Calculated properties

r2SCAN meta-GGA gives Au2YMg2 (space group I4/mmm) a lattice constant a of 4.093 Å and a lattice constant c of 12.72 Å.
r2SCAN meta-GGA predicts that InGaPAs (space group Cm) has a lattice constant a of 13.61 Å, a lattice constant b of 4.091 Å, a lattice constant c of 7.081 Å and a β of the conventional cell of 100.0 °.
r2SCAN meta-GGA gives Fe_Pt (site 2 of 5) in Pd3Pt12Cr (space group P4/mmm) (x_Fe = 4.17%) a lattice constant a of 3.916 Å, a lattice constant c of 15.66 Å, a mean distance from the doped site to its 12 nearest neighbours of 2.745 Å and a change in volume per atom of -0.346 %.
r2SCAN meta-GGA gives Ba_Sr (site 2 of 2) in RuTi2Sr3O9 (space group P-3m1) (sublattice concentration 1/6) a lattice constant a of 5.551 Å, a lattice constant c of 6.806 Å, a mean distance from the doped site to its 12 nearest neighbours of 2.799 Å and a change in volume per atom of 1.104 %.
r2SCAN meta-GGA gives Cs_Ra in MgRa2Sb2 (space group Ibam) (sublattice concentration 1/12) a lattice constant a of 7.661 Å, a lattice constant b of 14.83 Å, a lattice constant c of 7.188 Å, a mean distance from the doped site to its 8 nearest neighbours of 3.851 Å and a change in volume per atom of 0.633 %.
r2SCAN meta-GGA predicts that TlInTiF6 (space group Cm) has a lattice constant a of 9.671 Å, a lattice constant b of 6.191 Å and a lattice constant c of 4.933 Å.
DFT (PBEsol) gives Co6Ru (space group R-3m) a lattice constant a of 2.506 Å and a lattice constant c of 42.22 Å.
DFT (PBEsol) gives N_O (site 2 of 3) in AlFeLi2O4 (space group Pmn21) (sublattice concentration 1/16) a lattice constant a of 6.198 Å, a lattice constant b of 5.532 Å, a lattice constant c of 4.876 Å, a mean distance from the doped site to its 4 nearest neighbours of 1.920 Å and a change in volume per atom of -0.245 %.
r2SCAN meta-GGA predicts that Sn6Ge14As (space group Cm) (middle dopant pair) has a lattice constant a of 7.294 Å, a lattice constant b of 12.66 Å, a lattice constant c of 24.34 Å and a shortest distance between the two As atoms of 4.212 Å.
r2SCAN meta-GGA gives La_Ba in AlPdBaSi2 (space group I-4m2) (sublattice concentration 1/5) a lattice constant a of 4.303 Å, a lattice constant c of 10.65 Å, a mean distance from the doped site to its 16 nearest neighbours of 3.336 Å and a change in volume per atom of -2.035 %.
r2SCAN meta-GGA gives Cu3NiCo3 (space group R3m) a lattice constant a of 2.476 Å, a lattice constant c of 43.79 Å, a density of 9.130 g/cm³, a mean distance to the nearest neighbour of 2.475 Å and a shortest distance between two atoms of 2.473 Å.
r2SCAN meta-GGA gives Nb2TaGe6 (space group C222) a lattice constant a of 4.975 Å, a lattice constant b of 8.620 Å and a lattice constant c of 6.764 Å.
DFT (PBEsol) gives NiIn2Co5 (space group Cm) a lattice constant a of 4.735 Å, a lattice constant b of 2.737 Å, a lattice constant c of 16.25 Å, a density of 9.239 g/cm³, a mean distance to the nearest neighbour of 2.486 Å and a mean distance from In to its 12 nearest neighbours of 2.726 Å.
r2SCAN meta-GGA predicts that Au_Ni in NiV (space group P4/nmm) (sublattice concentration 1/16) has a lattice constant a of 2.965 Å, a lattice constant c of 5.474 Å, a mean distance from the doped site to its 14 nearest neighbours of 2.716 Å and a change in volume per atom of 1.992 %.
r2SCAN meta-GGA predicts that Ge_Al (next to 12 Sc) in Al3Sc5 (space group C2/m) (sublattice concentration 1/12) has a lattice constant a of 6.105 Å, a lattice constant b of 6.106 Å, a lattice constant c of 9.306 Å, a mean distance from the doped site to its 12 nearest neighbours of 3.137 Å and a change in volume per atom of -0.644 %.
HSE06 hybrid DFT gives S_O (2-fold site) in LuSeO3Cl (space group Pnma) (sublattice concentration 1/12) a lattice constant a of 7.702 Å, a lattice constant b of 6.842 Å, a lattice constant c of 8.746 Å, a mean distance from the doped site to its nearest neighbour of 2.108 Å and a change in volume per atom of 5.766 %.